GW (G0W0 from LDA) run on cubic CsCaBr₃ finished: calculated band gap = 6.42 eV
AM05 run on CuSn2ZnO4 (P4mm) finished: density of states within about 0.2 eV of the Fermi level = 0.250 states/eV per atom
PBE+D3(BJ) run on BiSbS₃ (C2/m) finished: shear modulus (Hill average) = 24.07 GPa, Young's modulus (Hill average) = 59.43 GPa
DFT-PBEsol run on RuAl (Pm3̄m), on the lattice of CoAl finished: calculated band gap = 0.00 eV
SevenNet-0 (machine-learned potential) run on SnHfSi₂O₈ (Pmmm) finished: formation energy = -2.38 eV per atom
DFT (LDA) run on Pb2ZrTiO6 (Pmm2), +2% uniaxial strain along [001] finished: mean electron effective mass = 0.32 electron masses
PET-OMAD-S (machine-learned potential) run on ordered Pb₃CdS₁.₅Se₂.₅ (Pm) finished: volume = 25.8 Å³ per atom
DFT (r2SCAN) run on Zn₇S₄Se₃ (R3m), R3m order with 43% unlike pairs finished: energy relative to the R3m order with 29% unlike pairs = 0.130 meV/atom
PET-OMAD-S (machine-learned potential) run on Cu (Fm-3m), +2% biaxial strain in the (001) plane finished: energy relative to the unstrained cell = 2.910 meV/atom, mean in-plane stress, positive in tension = 1.826 GPa
DFT-PBEsol run on ZnPb (P6̄m2) finished: density = 9.585 g/cm³, mean distance to the nearest neighbour = 2.982 Å, lattice constant a = 3.547 Å, lattice constant c = 4.334 Å, mean distance from the Zn site to its 12 nearest neighbours = 3.264 Å
DFT-PBE run on NbPF (Cmmm) (remark: doubtful: it includes the strain energy of another functional's geometry) finished: formation energy = -1.14 eV per atom
DFT-PBE run on ZnTe (P6₃/mmc) finished: formation energy = -0.15 eV per atom [experiment: ZnTe (F-43m): formation enthalpy -119.3 kJ/mol (298 K)]
HSE06@PBE run on LiBr (Fm-3m), on the lattice of LiCl finished: calculated band gap = 6.86 eV [experiment: unstrained LiBr (NaCl structure, Fm-3m): band gap 7.6 eV]
PET-OMat-S (machine-learned potential) run on rock-salt GeC (Fm-3m), +3% biaxial strain in the (001) plane (remark: without LO-TO splitting) finished: highest zone-center phonon frequency = 333 cm⁻¹
WC run on CdSe (Fm3̄m), started as Pmmn (remark: doubtful: it includes the strain energy of another functional's geometry) finished: energy relative to the wurtzite structure = 82.56 meV/atom
DFT-PBEsol run on Co₂Cu₃Al₂ (R3m), -1% biaxial strain in the (0001) plane finished: net magnetic moment = 0.37 μB per atom